Computed values

Q: What does DD-PBE0 on HSE06 geometries give for a carbon–yttrium defect pair ($\mathrm{C_{N}}$–$\mathrm{Y_{Al}}$) in aluminum nitride (AlN) (charge 0, spin 1/2, about C3v symmetry, nucleus: Al with 4 N at 1.89 to 1.95 Å, 7.15 Å from the atom with the most spin) (remark: the isotropic part lacks core polarization)?
A: The isotropic ²⁷Al hyperfine coupling a is 1.02 MHz and the axial ²⁷Al hyperfine coupling b (A∥ = a + 2b) is 0.26 MHz.

Task: estimate the PBEsol on HSE06 geometries result for a hafnium–silicon defect pair ($\mathrm{Hf_{Al}}$–$\mathrm{Si_{Al}}$) in theta-aluminum oxide (space group C2/m, no. 12) (charge -1, spin 1/2, on the Al site with 4 O at a mean 1.77 Å and the Al site with 6 O at a mean 1.93 Å, about Cs symmetry, nucleus: Al with 4 O at 1.76 to 1.81 Å, 2.98 Å from the atom with the most spin, mean of 2 alike) (remark: the isotropic part lacks core polarization).
Answer: isotropic ²⁷Al hyperfine coupling a 80.2 MHz and axial ²⁷Al hyperfine coupling b (A∥ = a + 2b) 10.8 MHz